Calculated properties

## dehydrated surface of amorphous SiO2 bearing strained, exposed Si centers and 1.4 free OH groups per square nanometer, reaction [C6H5N]H* + Ru(EtCp)2 → [C6H5N]Ru(EtCp)* + EtCpH (Ru(EtCp)2 = bis(ethylcyclopentadienyl)ruthenium) at a full inhibitor layer of aniline (bound by aniline → C6H6N* + H*; 1.4 per nm²), 1.45 nm² surface unit cell, gas-phase pressure of 10 Pa
transition-state theory on optB88-vdW//r²SCAN+rVV10 results
remark: not checked against measurements; one patch of a glass that a learned potential made; the slab has a lower form; with estimated vibrations
log10 of the net turnover frequency in s⁻¹ at 150 °C, neglecting competing reactions: -23.5
log10 of the net turnover frequency in s⁻¹ at 250 °C, neglecting competing reactions: -19.6
log10 of the net turnover frequency in s⁻¹ at 350 °C, neglecting competing reactions: -16.9

## bare W(110) surface, reaction Hf(NMe2)4 → Hf(NMe2)3* + NMe2* (Hf(NMe2)4 = tetrakis(dimethylamido)hafnium) at a full inhibitor layer of (dimethylamino)dimethyl(3,3,3-trifluoropropyl)silane (bound by SiMe2(C2H4CF3)(NMe2) → SiC6H13NF3* + CH3*; 1.3 per nm²), 1.48 nm² periodic slab model
r²SCAN+rVV10 results
remark: an unconfirmed saddle; the inhibitors move aside, over an unknown barrier
Hf–N distance of the forming or breaking bond in the activated complex: 3.12 Å
N–W distance of the forming or breaking bond in the activated complex: 2.09 Å

## amorphous HfO2 with 6.7 OH per nm², reaction Hf(NMe2)4 → HfC8H24N4(H)* (in which the surface's O-H bond parts, with what it took from the surface in brackets; Hf(NMe2)4 = tetrakis(dimethylamido)hafnium) at a full inhibitor layer of (dimethylamino)dimethyl(3,3,3-trifluoropropyl)silane (bound by SiMe2(C2H4CF3)(NMe2) + H* → SiC5H10F3* + C2H7N; 1.7 per nm²), 1.19 nm² cell, gas at 10 Pa
transition-state theory on optB88-vdW//r²SCAN+rVV10 results
remark: not checked against measurements; one patch of a glass that a learned potential made; with estimated vibrations
common logarithm of the forward reaction rate coefficient (per second, from the adsorbed state) at 250 °C: 3.4

## amorphous InGaZnO4 surface with an OH density of 6.9 nm⁻², reaction O-H* + Ru(tmm)(CO)3 → O-Ru(CO)3(tmm·H)* (Ru(tmm)(CO)3 = tricarbonyl(trimethylenemethane)ruthenium) at a full inhibitor layer of aniline (bound by aniline + OH* → C6H6N* + H2O; 4.3 per nm²), 1.16 nm² surface unit cell, gas-phase pressure of 10 Pa
transition-state theory on rev-vdW-DF2//r²SCAN+rVV10 results
remark: not checked against measurements; from a constrained structure, not a true saddle; one patch of a glass that a learned potential made; the final products' energy is unknown; the slab has a lower form; with estimated vibrations
log10 of the net turnover frequency in s⁻¹ at 150 °C, neglecting competing reactions: -39.7
log10 of the net turnover frequency in s⁻¹ at 250 °C, neglecting competing reactions: -32.3
log10 of the net turnover frequency in s⁻¹ at 350 °C, neglecting competing reactions: -27.2

## Si(100)-(2×1), with one NH2 and one H on each dimer, and every NH2 on the same side of the row, tetrakis(ethylmethylamido)hafnium adsorbed, 1.18 nm² cell
transition-state theory on ωB97M-V//r²SCAN+rVV10 results
remark: not checked against measurements; crowded by its periodic images
kB T² d ln k_des/dT for molecular desorption at 250 °C: 1.02 eV
log10 of the rate coefficient for molecular desorption in s⁻¹ at 150 °C: 9.0
log10 of the rate coefficient for molecular desorption in s⁻¹ at 250 °C: 11.4
log10 of the rate coefficient for molecular desorption in s⁻¹ at 350 °C: 12.9

## Mo(110), with half a layer of O in threefold hollows (2×1), reaction Hf(NMe2)4 → C8H23HfN4* + H* (by C-H scission, on the surface's metal atoms; Hf(NMe2)4 = tetrakis(dimethylamido)hafnium) at a full inhibitor layer of aniline (bound by aniline → C6H6N* + ½ H2; 3.9 per nm²), 1.82 nm² cell
r²SCAN+rVV10 results
remark: not checked against measurements; a product has no bond to the surface, and might desorb; the inhibitors move aside, over an unknown barrier
ΔEr for forming the adsorbed products from the non-interacting reactants: 0.21 eV

## clean (100) surface of TiN, (ethylcyclopentadienyl)(pyrrolyl)ruthenium adsorbed, 1.16 nm² periodic slab model
r²SCAN+rVV10 results
remark: not checked against measurements; a lower, reacted state exists
adsorption energy for molecular (undissociated) adsorption, negative if favourable: -1.65 eV

## Ru(0001) surface covered by disordered RuO2 with 3.8 OH/nm² (Ru native-oxide model), reaction Ru(chd)(CO)3 → Ru(chd)(CO)2* + CO (Ru(chd)(CO)3 = tricarbonyl(1,3-cyclohexadiene)ruthenium), 1.57 nm² periodic slab model
r²SCAN+rVV10 results
remark: this method missed its lab check on barriers; a structure isn't fully relaxed; one patch of a glass that a learned potential made; other bonds change too
apparent barrier (transition state vs. separated reactants): -0.40 eV
largest step barrier relative to a minimum on the path: 1.32 eV

## bare Ru(0001), H2O adsorbed on a full inhibitor layer of (diethylamino)trimethylsilane (bound by SiMe3(NEt2) → SiC7H18N* + ½ H2; 1.9 per nm²), 1.57 nm² cell
RPBE//r²SCAN+rVV10 results
remark: r2SCAN+rVV10 missed its lab check on layers' densities and losses; includes a rearrangement of the surface
adsorption energy for molecular (undissociated) adsorption, negative if favourable: 0.91 eV

## Cl/NH-terminated β-Si3N4(0001) (6.0 Cl nm⁻², 6.0 NH nm⁻²), reaction N-H* + HfCp(NMe2)3 → N-Hf(C5H5)(NMe2)2* + HNMe2 (HfCp(NMe2)3 = (cyclopentadienyl)tris(dimethylamido)hafnium), 1.50 nm² surface unit cell, gas-phase pressure of 10 Pa
transition-state theory on r²SCAN+rVV10 results
remark: this method missed its lab check on sticking probabilities; a higher saddle may lie on the way; an unconfirmed saddle; an upper limit; with estimated vibrations
log10 of the frequency factor for reaction of the adsorbed molecule in s⁻¹ at 250 °C: 8.5
common logarithm of the forward reaction rate coefficient (per second, from the adsorbed state) at 250 °C: -23.9

## bare Cu(100) surface, reaction RuO4 → RuO3* + O*, 1.01 nm² surface unit cell, gas-phase pressure of 10 Pa
transition-state theory on rev-vdW-DF2//r²SCAN+rVV10 results
remark: this method missed its lab check on sticking probabilities; a higher saddle may lie on the way; the path was followed in a higher electronic state
Arrhenius activation energy at 250 °C, relative to the adsorbed state: 0.26 eV
common logarithm of the forward reaction rate coefficient (per second, from the adsorbed state) at 250 °C: 9.5
decadic logarithm of the reverse reaction rate constant, k in s⁻¹, at 250 °C: 4.5
log10 of the reaction probability per impingement at T = 250 °C: 0.0

## Co native oxide surface model: wurtzite CoO(0001), 5.7 OH/nm², all bridging, reaction O-[C6H11]* + MoCl5 → O-MoCl4* + [C6H11]Cl* at a full inhibitor layer of 3-hexyne (bound by hexyne + H* → C6H11*; 2.8 per nm²), less one molecule per cell,, 1.40 nm² periodic slab model
HSE06-D3(BJ)//r²SCAN+rVV10 results
remark: not checked against measurements; other bonds change too
ΔEr for forming the adsorbed products from the non-interacting reactants: -2.61 eV

## native oxide of molybdenum, modeled as amorphous MoO3 with 4.1 OH per nm², H2O adsorbed on a full inhibitor layer of bis(dimethylamino)dimethylsilane (bound by SiMe2(NMe2)2 + H* → SiC4H12N* + C2H7N; 2.0 per nm²), 1.46 nm² surface unit cell, gas-phase pressure of 10 Pa
transition-state theory on r²SCAN+rVV10 results
remark: this method missed its lab check on layers' densities and losses; one patch of a glass that a learned potential made
log₁₀ of the equilibrium fractional surface coverage of the undissociated molecule at 250 °C, reactions excluded: -4.2

## a-WO3 surface (4.1 OH nm⁻²) representing the native oxide of tungsten, reaction O-H* + Mo(cht)(CO)3 → O-Mo(CO)3(cht·H)* (Mo(cht)(CO)3 = tricarbonyl(cycloheptatriene)molybdenum), 1.46 nm² periodic slab model
r²SCAN+rVV10 results
remark: this method missed its lab check on barriers; a lower path may exist; one patch of a glass that a learned potential made
activation barrier from the adsorbed state: 0.99 eV
apparent barrier (transition state vs. separated reactants): 0.04 eV

## amorphous Ta2O5 with an OH density of 4.7 per nm², holding the product of O-H* + MoOCl4 → O-MoOCl3* + HCl, H2 adsorbed, 1.27 nm² periodic slab model
transition-state theory on HSE06-D3(BJ)//r²SCAN+rVV10 results
remark: not checked against measurements; one patch of a glass that a learned potential made; the precursor's own reaction is doubtful; the slab has a lower form
kB T² d ln k_des/dT for molecular desorption at 250 °C: 0.01 eV
log10 of the rate coefficient for molecular desorption in s⁻¹ at 150 °C: 12.8
log10 of the rate coefficient for molecular desorption in s⁻¹ at 250 °C: 12.8
log10 of the rate coefficient for molecular desorption in s⁻¹ at 350 °C: 12.8
log10 of the rate coefficient for molecular desorption in s⁻¹ at 450 °C: 12.8

## Si0.5Ge0.5(100) with Si-OH and Ge-H on every dimer, zigzagging between the two sides of the row, reaction O-[C3H9Si]* + Ru(EtCp)2 → O-Ru(EtCp)* + [C3H9Si]EtCp (Ru(EtCp)2 = bis(ethylcyclopentadienyl)ruthenium) at a full inhibitor layer of (dimethylamino)trimethylsilane (bound by SiMe3(NMe2) + H* → SiC3H9* + C2H7N; 3.3 per nm²), 1.22 nm² surface unit cell, gas-phase pressure of 10 Pa
transition-state theory on r²SCAN+rVV10 results
remark: not checked against measurements; from a constrained structure, not a true saddle; one random arrangement of the alloy; with estimated vibrations
log10 of the frequency factor for reaction of the adsorbed molecule in s⁻¹ at 250 °C: 13.5
common logarithm of the forward reaction rate coefficient (per second, from the adsorbed state) at 250 °C: -51.5